DFT results

antipolar o-ZrO₂ (Pbca), clamped to the polar phase's (011) plane at -3% biaxial strain, in its own lowest orientation; HSE06 on r2SCAN+rVV10 geometries (remark: not checked against measurements); energy relative to the polar o-phase (Pca2_1) film: -14.0 meV per formula unit
antipolar Pbca phase of HfO₂ with Gd substituted on 6.25% of the cation sites and 1.56% of the O sites vacant for charge compensation, clamped to the polar phase's (001) plane at +1% biaxial strain, in its own lowest orientation, one quasi-random Hf30Gd2O63 cell; HSE06 on r2SCAN+rVV10 geometries (remark: not checked against measurements); energy relative to the polar o-phase (Pca2_1) film: -9.9 meV per formula unit
t-phase HfO₂ (P42/nmc) with 6.25% La (cation-site basis) and 1.56% compensating O vacancies (O-site basis), clamped to the polar phase's (111) plane at 0% biaxial strain, in its own lowest orientation, one quasi-random Hf30La2O63 cell; GGA-PBEsol (remark: the same calculation in r2SCAN+rVV10 missed its lab check; the tetragonal cell is distorted, and is tetragonal only on average); energy relative to the polar o-phase (Pca2_1) film: 25.4 meV per formula unit
t-phase ZrO₂ (P42/nmc) with 6.25% In (cation-site basis) and 1.56% compensating O vacancies (O-site basis), clamped to the polar phase's (111) plane at 0% biaxial strain, in its own lowest orientation, one quasi-random Zr30In2O63 cell; r2SCAN meta-GGA (remark: the same calculation in r2SCAN+rVV10 missed its lab check); energy relative to the polar o-phase (Pca2_1) film: 18.5 meV per formula unit
cerium-doped HfO₂, antipolar orthorhombic phase (Pbca), dopant concentration 12.5% of cation sites, clamped to the polar phase's (111) plane at -2% biaxial strain, in its own lowest orientation, one quasi-random Hf28Ce4O64 cell; HSE06 on r2SCAN+rVV10 geometries (remark: not checked against measurements); energy relative to the polar o-phase (Pca2_1) film: -9.8 meV per formula unit
monoclinic P21/c Hf₀.₅Zr₀.₅O₂ with 12.5% cation-site Ga doping and 3.12% of O sites vacant for charge compensation, clamped to the polar phase's (001) plane at -2% biaxial strain, in its own lowest orientation, one quasi-random Hf14Zr14Ga4O62 cell; DFT-LDA (remark: not checked against measurements); energy relative to the polar o-phase (Pca2_1) film: -39.5 meV per formula unit
polar orthorhombic (Pca21) HfO2 with Sn on 6.25% of the cation sites, clamped to the polar phase's (111) plane at +2% biaxial strain, in its own lowest orientation, one quasi-random Hf30Sn2O64 cell; GGA-PBEsol (remark: not checked against measurements); energy relative to the polar o-phase (Pca2_1) film: 0.0 meV per formula unit
antipolar Pbca phase of Hf₀.₅Zr₀.₅O₂ with Y substituted on 12.5% of the cation sites and 3.12% of the O sites vacant for charge compensation, clamped to the polar phase's (111) plane at 0% biaxial strain, in its own lowest orientation, one quasi-random Hf14Zr14Y4O62 cell; HSE06 on r2SCAN+rVV10 geometries (remark: not checked against measurements); energy relative to the polar o-phase (Pca2_1) film: 0.1 meV per formula unit
antipolar Pbca phase of ZrO₂ with La substituted on 6.25% of the cation sites and 1.56% of the O sites vacant for charge compensation, clamped to the polar phase's (001) plane at +2% biaxial strain, in its own lowest orientation, one quasi-random Zr30La2O63 cell; GGA-PBEsol (remark: not checked against measurements); energy relative to the polar o-phase (Pca2_1) film: -12.2 meV per formula unit
t-phase Hf₀.₅Zr₀.₅O₂ (P42/nmc) with 6.25% Lu (cation-site basis) and 1.56% compensating O vacancies (O-site basis), clamped to the polar phase's (111) plane at 0% biaxial strain, in its own lowest orientation, one quasi-random Hf15Zr15Lu2O63 cell; r2SCAN meta-GGA (remark: the same calculation in r2SCAN+rVV10 missed its lab check); energy relative to the polar o-phase (Pca2_1) film: 31.1 meV per formula unit
t-phase HfO₂ (P42/nmc) with 6.25% Mg (cation-site basis) and 3.12% compensating O vacancies (O-site basis), clamped to the polar phase's (111) plane at +2% biaxial strain, in its own lowest orientation, one quasi-random Hf30Mg2O62 cell; DFT-LDA (remark: the same calculation in r2SCAN+rVV10 missed its lab check; the tetragonal cell is distorted, and is tetragonal only on average); energy relative to the polar o-phase (Pca2_1) film: -8.8 meV per formula unit
monoclinic P21/c ZrO₂ with 6.25% cation-site Er doping and 1.56% of O sites vacant for charge compensation, clamped to the polar phase's (001) plane at +2% biaxial strain, in its own lowest orientation, one quasi-random Zr30Er2O63 cell; DFT-LDA (remark: not checked against measurements); energy relative to the polar o-phase (Pca2_1) film: -63.2 meV per formula unit
antiferroelectric orthorhombic (Pbca) HfO₂ doped with nitrogen at 3.12% of the anion sites and compensated by vacancies at 1.56% of the oxygen sites, clamped to the polar phase's (111) plane at -2% biaxial strain, in its own lowest orientation, Hf32O61N2 cell; HSE06 on r2SCAN+rVV10 geometries (remark: not checked against measurements); energy relative to the polar o-phase (Pca2_1) film: -11.1 meV per formula unit
tetragonal (P42/nmc) ZrO2 with Ga on 12.5% of the cation sites and compensating vacancies on 3.12% of the O sites, clamped to the polar phase's (111) plane at +2% biaxial strain, in its own lowest orientation, one quasi-random Zr28Ga4O62 cell; GGA-PBEsol (remark: the same calculation in r2SCAN+rVV10 missed its lab check; the polar phase is strongly distorted; the tetragonal cell is distorted, and is tetragonal only on average); energy relative to the polar o-phase (Pca2_1) film: -27.3 meV per formula unit
antipolar Pbca phase of HfO₂ with Sc substituted on 6.25% of the cation sites and 1.56% of the O sites vacant for charge compensation, clamped to the polar phase's (001) plane at 0% biaxial strain, in its own lowest orientation, one quasi-random Hf30Sc2O63 cell; HSE06 on r2SCAN+rVV10 geometries (remark: not checked against measurements); energy relative to the polar o-phase (Pca2_1) film: -10.5 meV per formula unit
La/Nb co-doped tetragonal HfO₂ (P42/nmc) with 6.25% La and 6.25% Nb on the cation sites, clamped to the polar phase's (001) plane at -2% biaxial strain, in its own lowest orientation, one quasi-random Hf28La2Nb2O64 cell; r2SCAN meta-GGA (remark: the same calculation in r2SCAN+rVV10 missed its lab check; the tetragonal cell is distorted, and is tetragonal only on average); energy relative to the polar o-phase (Pca2_1) film: 13.6 meV per formula unit